Simulation summary

## pristine Si₀.₅Ge₀.₅(100) with buckled dimers in a p(2×2) arrangement, C atom (in CH3; bonded to 3 H, and to Ge of the surface) of reacted InMe3 (split into CH3In (on Ge and Si), CH3 (on Ge) and CH3 (on Si)), areal coverage of 0.82 per square nanometer
PBEsol ΔSCF on r2SCAN+rVV10 geometries results
remark: its lab check passed, but had no case like this; one random arrangement of the alloy; other products may be lower
C 1s core ionization energy (relative to the vacuum level of the surface with no adsorbate, calibrated using one experimental peak): 288.99 eV

## bare Co(0001) slab, C atom (bonded to 3 F and C) of intact adsorbed CF3COOH, areal coverage of 1.19 per square nanometer
PBEsol ΔSCF on r2SCAN+rVV10 geometries results
remark: its lab check passed, but had no case like this
C 1s BE (vs. E_F, one-point calibration to experiment): 291.31 eV

## bare Al(111) slab, C atom (in CH2O; bonded to 2 H and O, and to Al of the surface) of the adsorbed product of the step OMe* → H2C=O* + H* (earlier: OMe is adsorbed alone), areal coverage of 0.91 per square nanometer
r2SCAN ΔSCF on r2SCAN+rVV10 geometries results
remark: its lab check passed, but had no case like this; the product may have lower forms
C 1s BE (vs. E_F, one-point calibration to experiment): 284.86 eV

## bare monoclinic ZrO2(-111), C atom (bonded to 3 H and N; C-N 1.45 Å) of intact adsorbed Ti(NMe2)4, coverage 0.75 per nm²
PBEsol ΔSCF on r2SCAN+rVV10 geometries results
remark: its lab check passed, but had no case like this
C 1s core ionization energy (relative to the vacuum level of the surface with no adsorbate, calibrated using one experimental peak): 290.58 eV

## α-cristobalite SiO2(101) with 2.4 OSiMe3 and 2.4 OH per nm², C atom (in a molecule with no bond to the surface; bonded to 3 H and N; C-N 1.45 Å; one of 7 alike) of intact adsorbed Sn(NMe2)4, coverage 0.61 per nm²
r2SCAN ΔSCF on r2SCAN+rVV10 geometries results
remark: its lab check passed, but had no case like this; one of several forms of this termination; at best metastable, as a reacted form is lower
C 1s core ionization energy (relative to the vacuum level of the surface with no adsorbate, calibrated using one experimental peak): 290.47 eV

## bare Ta(110) slab, C atom (in C14H17Ru; bonded to H and 2 C, and to 2 Ta of the surface) of reacted Ru(EtCp)2 (split into C14H17Ru (on Ta) and H (on Ta)), areal coverage of 0.81 per square nanometer
r2SCAN ΔSCF on r2SCAN+rVV10 geometries results
remark: its lab check passed, but had no case like this; other products may be lower
C 1s BE (vs. E_F, one-point calibration to experiment): 284.33 eV

## bare Cu(111) slab, C atom (in C6H5CoO; bonded to O and Co, and to Cu of the surface) of the adsorbed product of the step CoCp(CO)2 → Co(C5H5)(CO)* + CO*, areal coverage of 1.14 per square nanometer
PBEsol ΔSCF on r2SCAN+rVV10 geometries results
remark: its lab check passed, but had no case like this; not fully relaxed in its magnetic state; the product may have lower forms
C 1s BE (vs. E_F, one-point calibration to experiment): 285.82 eV

## surface-hydroxylated (0001) α-Al₂O₃ (areal density of bridging OH = 15.3 nm⁻²), C atom (in a molecule with no bond to the surface; bonded to 2 H, N and C; one of 2 alike) of intact adsorbed SiMe3(NEt2), areal coverage of 0.73 per square nanometer
HSE06 ΔSCF on r2SCAN+rVV10 geometries results
remark: its lab check passed, but had no case like this
C 1s core ionization energy (relative to the vacuum level of the surface with no adsorbate, calibrated using one experimental peak): 290.06 eV

## hydroxyl-covered wurtzite-type ZnO(0001) bearing 5.6 bridge-bonded OH groups per square nanometer, C atom (in C4H10In; bonded to 2 H, C and In; one of 2 alike) of the adsorbed product of the step O-H* + InEt3 → O-InEt2* + C2H6, areal coverage of 0.92 per square nanometer
HSE06 ΔSCF on r2SCAN+rVV10 geometries results
remark: its lab check passed, but had no case like this; the slab has an unscreened polarization field; the slab's own field lowers the top's lines by roughly 0.2 eV against the substrate's; the product may have lower forms
C 1s core ionization energy (relative to the vacuum level of the surface with no adsorbate, calibrated using one experimental peak): 287.31 eV

## clean c-TaN(100) with a distorted structure, C atom (bonded to H and 2 C; one of 4 alike) of intact adsorbed benzotriazole, areal coverage of 0.65 per square nanometer
RPBE ΔSCF on r2SCAN+rVV10 geometries results
remark: its lab check passed, but had no case like this; the thin slab distorts; the surface is metastable, as it has a lower form; the slab is probably too thin, so it may be 0.4 eV off
C 1s BE (vs. E_F, one-point calibration to experiment): 284.85 eV

## bare C54-TiSi2(001), C atom (bonded to O and Mo, and to 2 Si and Ti of the surface; one of 2 alike) of intact adsorbed Mo(CO)6, coverage 0.64 per nm²
RPBE ΔSCF on r2SCAN+rVV10 geometries results
remark: its lab check passed, but had no case like this; the thin slab distorts; the surface is metastable, as it has a lower form; at best metastable, as a reacted form is lower
C 1s BE (vs. E_F, one-point calibration to experiment): 284.22 eV

## clean monoclinic HfO₂(001) surface, C atom (bonded to 3 H and Si; one of 5 alike) of intact adsorbed SiMe3(NHSiMe3), areal coverage of 0.95 per square nanometer
PBEsol ΔSCF on r2SCAN+rVV10 geometries results
remark: its lab check passed, but had no case like this; the surface is metastable, as it has a lower form; at best metastable, as a reacted form is lower; a bond of the surface opens
C 1s core ionization energy (relative to the vacuum level of the surface with no adsorbate, calibrated using one experimental peak): 289.62 eV

## bare Pt(111) slab, C atom (bonded to O and Mo, and to Pt of the surface; one of 3 alike) of intact adsorbed Mo(CO)6, areal coverage of 0.94 per square nanometer
RPBE ΔSCF on r2SCAN+rVV10 geometries results
remark: its lab check passed, but had no case like this; at best metastable, as a reacted form is lower
C 1s BE (vs. E_F, one-point calibration to experiment): 285.84 eV

## monoclinic HfO₂(001) film with Ti₃AlC(001) top and bottom electrodes, C atom (bonded to 5 Ti at 2.02 to 2.12 Å and 1 La at 2.60 Å; bonded to the added La; 2.1 Å into the electrode from the electrode's outer plane) at La on Ti's site (0.5 Å outside the electrode's outer plane) in a stack
LAK ΔSCF on r2SCAN geometries results
remark: atoms' shifts narrowly missed their lab check; one small model of the interface; atoms move off their sites; the stack's own moments are left out
C 1s core-electron binding energy (CEBE) from the Fermi level, with one-line calibration to experiment: 281.78 eV
C 1s binding energy shift with respect to the average peak position within the electrode without the defect: -0.22 eV

## a-Ta₂O₅ (4.7 OH/nm²), C atom (in C12H29N3Ta; bonded to 2 H, N and C; one of 4 alike) of the adsorbed product of the step O-H* + Ta(NtBu)(NEt2)3 → O-Ta(NtBu)(NEt2)2* + HNEt2, areal coverage of 0.79 per square nanometer
HSE06 ΔSCF on r2SCAN+rVV10 geometries results
remark: its lab check passed, but had no case like this; one small patch, and a learned potential made the glass; the surface is metastable, as it has a lower form; the product may have lower forms
C 1s core ionization energy (relative to the vacuum level of the surface with no adsorbate, calibrated using one experimental peak): 289.52 eV

## bare Mo(110), C atom (bonded to 3 H and Zn, and to Mo of the surface) of intact adsorbed ZnMe2, coverage 0.89 per nm²
PBEsol ΔSCF on r2SCAN+rVV10 geometries results
remark: its lab check passed, but had no case like this; at best metastable, as a reacted form is lower
C 1s BE (vs. E_F, one-point calibration to experiment): 283.37 eV